LC-ωPBE-D3(BJ)/SMD//B3LYP-D4 predicts that the aqueous reaction H2SO4 + Si(OH)3(OSiF3) → SiF3(OS(O)2(OH)) + Si(OH)4 (undissociated molecules at 1 mol/L in pure water, no explicit solvent) (remark: checked against only a few measurements) has a Δ_rG(25 °C) of 50.3 kJ mol⁻¹.
r²SCAN-D4/SMD//B3LYP-D4 predicts that the aqueous reaction HF + SiCl3(OH) → HCl + SiFCl2(OH) (undissociated molecules at 1 mol/L in pure water, no explicit solvent) (remark: checked against only a few measurements; the continuum hydrates HF too weakly) has a Δ_rG(25 °C) of -46.9 kJ mol⁻¹.
ωB97M-V/SMD//B3LYP-D4 gives the solution-phase reaction HF + Zr(OH)3(NH2) → NH3 + ZrF(OH)3 (solvent: water) (undissociated molecules at 1 mol/L in pure water, no explicit solvent) (remark: checked against only a few measurements; the continuum hydrates HF too weakly) a Δ_rG(25 °C) of -121.6 kJ mol⁻¹ and an electronic energy difference ΔE_el (products minus reactants) of -105.6 kJ mol⁻¹.
DLPNO-CCSD(T)/CBS//B3LYP-D4 plus ωB97M-V/SMD solvation predicts that the solution-phase reaction H2O + SiCl(OH)2(NHSiH3) → SiH3(NH2) + SiCl(OH)3 (solvent: water) (undissociated molecules at 1 mol/L in pure water, no explicit solvent) (remark: checked against only a few measurements) has a Δ_rG(25 °C) of -32.8 kJ mol⁻¹.
r²SCAN-D4/SMD//B3LYP-D4 gives H2SO4(aq) + Si(OH)(OSiH3)3(aq) → Si(OH)(OSiH3)2(OS(O)2(OH))(aq) + SiH3(OH)(aq) (undissociated molecules at 1 mol/L in pure water, no explicit solvent) (remark: checked against only a few measurements) a Δ_rG(25 °C) of 23.6 kJ mol⁻¹.
PBE0-D3(BJ)/SMD//B3LYP-D4 gives the solution-phase reaction HCl + In(OH)2(NH2)(H2O) → NH3 + InCl(OH)2(H2O) (solvent: water) (undissociated molecules at 1 mol/L in pure water, no explicit solvent) (remark: checked against only a few measurements) a Δ_rG(25 °C) of -56.3 kJ mol⁻¹.
LC-ωPBE-D3(BJ)/SMD//B3LYP-D4 predicts that the solution-phase reaction Si(OH)2(CH3)(NHSiH3) + H2O → Si(OH)3(CH3) + SiH3(NH2) (solvent: water) (undissociated molecules at 1 mol/L in pure water, no explicit solvent) (remark: checked against only a few measurements) has a Δ_rG(25 °C) of -33.7 kJ mol⁻¹.
LC-ωPBE-D3(BJ)/SMD//B3LYP-D4 predicts that the solution-phase reaction HOCl + Ge(OH)2(SiH3)2 → HCl + Ge(OH)2(SiH3)(OSiH3) (solvent: water) (undissociated molecules at 1 mol/L in pure water, no explicit solvent) (remark: checked against only a few measurements) has a Δ_rG(25 °C) of -368.9 kJ mol⁻¹.